Simulation summary

When CrIr$_{3}$ in Pm-3m is calculated with GW (G0W0 from PBEsol), the near-Fermi-level density of states (DOS, window half-width ≈ 0.2 eV) is 0.704 states/eV per atom and the near-E$_{F}$ spin polarization is 56.84 %.
We ran optB86b-vdW on Ti$_{3}$Ni$_{3}$GeSi$_{2}$ in P-62m and found that its near-Fermi-level density of states (DOS, window half-width ≈ 0.2 eV) is 0.633 states/eV per atom.